Simulation summary

According to r²SCAN, La2Fe2Si2C [C2/m] has a volume scaling exponent of the magnetic moment of 1.58 and an inverse volume compressibility of 76.3 GPa.

According to HSE, KTlCdCl6 [P312] has a calculated bandgap energy of 3.63 eV.

According to r²SCAN, VRuRhGa [F-43m] has a V 3d electron count per atom (filled states) of 3.7, an occupied V 3d band center relative to the Fermi level of -2.57 eV, a Ru 4d electron count per atom (filled states) of 7.4, an occupied Ru 4d band center relative to the Fermi level of -3.07 eV, a Rh 4d electron count per atom (filled states) of 8.3 and an occupied Rh 4d band center relative to the Fermi level of -3.65 eV.

According to r²SCAN, Mo2CoRh [Pmmm] has an unscreened free-electron (Drude) plasma energy of 5.48 eV, a minimum unscreened ħω_p over polarizations of 4.45 eV, an energy of the lowest plasmon mode of 10.05 eV, a plasmonic FOM (−Re ε/Im ε) at 633 nm of 0.14, a solar absorptance α_s (opaque) of 31 % and a visible transmittance T_vis at a film thickness of 10 nm of 10 %.